Computed values

Formula, Case, Method, Remark, Distance from the vacancy to the nearest O atom after relaxation [Å], Distance from the vacancy to the nearest Ir atom after relaxation [Å], Distance from the vacancy to the nearest Hf atom after relaxation [Å], Distance from the moved O to the nearest Ir after relaxation [Å]
"MFM capacitor at V = 0 (film: Pca21 HfO2 (001), both electrodes: Ir (110))", "8 cation planes thick, fcc Ir strained to fit the film, abrupt single-domain model, polarization counted from cubic fluorite, polarized from bottom to top, with one O moved from the film's outermost layer into the electrode at the top interface, one per 79 Å², neutral cell", r²SCAN+rVV10, not checked against measurements; an electrode reconstructed; the defect may be spread over several sites, 2.10, 1.73, 1.78, 1.96